{"formula": "RbVP2S7", "sg": "C2", "case": "at 300 K", "xc": "r²SCAN+rVV10", "50% thermal conductivity accumulation frequency at 100 nm grain size [cm-1]": 53, "90% thermal conductivity accumulation frequency at 100 nm grain size [cm-1]": 255}
{"formula": "Eu2TiO5", "sg": "Pnma", "case": "at 300 K", "xc": "r²SCAN", "50% thermal conductivity accumulation frequency at 100 nm grain size [cm-1]": 75, "90% thermal conductivity accumulation frequency at 100 nm grain size [cm-1]": 256}